DFT results

Cd6STe5 in P3m1, neutral cadmium vacancy (site 4 of 6), 36-atom supercell by hybrid DFT (HSE06) (remark: doubtful) => net spin magnetic moment per cell 0.000 Bohr magnetons
RaHN in I4mm, carbon substitutional on nitrogen, 1-in-8 replacement by DFT (r2SCAN) => net spin magnetic moment per cell 1 Bohr magnetons, maximum spin magnetic moment on a single atom 0.393 Bohr magnetons